Computed values

| Formula | System | Theory | Remark | Result |
|---|---|---|---|---|
| BH3* dissociation to BH2* + H* at the (111) surface of molybdenum | - | optB88-vdW//rev-vdW-DF2 | the same calculation in rev-vdW-DF2 missed its lab check | activation energy (Ea) relative to the adsorbed reactant state 0.30 eV; Ea,app (from the gas-phase reactant) -2.33 eV |
| reaction Ru(C2H5)Cp(CO)2* → RuCp(CO)2* + C2H5* on Ru(0001) precovered with 3.1 C2H5 per nm² | 1.59 nm² cell | rev-vdW-DF2 | this method missed its lab check on clean surfaces' barriers; the barrier may be too high, as the path starts above the reactants' lowest state | activation energy (Ea) relative to the adsorbed reactant state 0.89 eV; Ea,app (from the gas-phase reactant) -1.84 eV; ΔEa,app (covered − clean), with gas-phase reference states 0.53 eV |
| surface reaction CH3C(CH)NCHC_ads → CH3C(CH)N_ads + CHC_ads on CoSi2(111), Si termination | - | r2SCAN+rVV10//rev-vdW-DF2 | the same calculation in rev-vdW-DF2 missed its lab check | activation energy (Ea) relative to the adsorbed reactant state 1.47 eV |
| reaction Rh(hfac)* → Rh(CF3C(O)CC(CF3)O)* + H* on Rh(211) | hfac: hexafluoroacetylacetonate | optB88-vdW//rev-vdW-DF2 | the same calculation in rev-vdW-DF2 missed its lab check | activation energy (Ea) relative to the adsorbed reactant state 1.15 eV |
| CH2CHCH* dissociation to CH2CHC* + H* at the (211) surface of iridium | - | r2SCAN+rVV10//rev-vdW-DF2 | the same calculation in rev-vdW-DF2 missed its lab check | activation energy (Ea) relative to the adsorbed reactant state 0.84 eV |
| dissociation step c-CH(SiI2)CHCHCHCH(ad) → c-C5H5(ad) + SiI2(ad) on the Si-terminated (011) facet of IrSi (axis convention b < a < c) | - | RPBE//rev-vdW-DF2 | - | activation energy (Ea) relative to the adsorbed reactant state 0.56 eV |
| the reaction SiClF3* → SiF3* + Cl* on Si-terminated TaSi2(10-12) | - | RPBE//rev-vdW-DF2 | the reactant is unbound in this method, so this means little | activation energy (Ea) relative to the adsorbed reactant state 0.74 eV |
| the reaction AlH2(Me-amd)* → AlH2* + Me-amd* on Al-terminated RuAl(100) | Me-amd: N,N'-dimethylacetamidinate | optB88-vdW//rev-vdW-DF2 | the same calculation in rev-vdW-DF2 missed its lab check; the saddle is mainly another motion than the bond's breaking | activation energy (Ea) relative to the adsorbed reactant state 0.56 eV; Ea,app (from the gas-phase reactant) -1.93 eV |
| the reaction CH3NH* → CH2NH* + H* on Ni/Si-terminated NiSi(010) (axes b < a < c) | - | rev-vdW-DF2 | this method missed its lab check; the barrier may be too low, as DFT didn't follow the whole path | activation energy (Ea) relative to the adsorbed reactant state 0.77 eV |
| surface reaction CHNH_ads → HCN_ads + H_ads on CoAl(110), Al/Co termination | - | RPBE//rev-vdW-DF2 | may include the slab's own magnetism | activation energy (Ea) relative to the adsorbed reactant state 1.27 eV |
| splitting of surface-bound (CH3)3CNH2 into surface-bound (CH3)3CNH and one hydrogen adatom on the molybdenum/silicon-terminated (110) face of tetragonal MoSi2 | - | r2SCAN+rVV10//rev-vdW-DF2 | the same calculation in rev-vdW-DF2 missed its lab check | activation energy (Ea) relative to the adsorbed reactant state 1.46 eV; Ea,app (from the gas-phase reactant) 0.04 eV |
| elementary step C2H4* → 2CH2* on the Pt(111) surface | - | r2SCAN+rVV10//rev-vdW-DF2 | the same calculation in rev-vdW-DF2 missed its lab check | activation energy (Ea) relative to the adsorbed reactant state 1.99 eV; Ea,app (from the gas-phase reactant) 0.23 eV |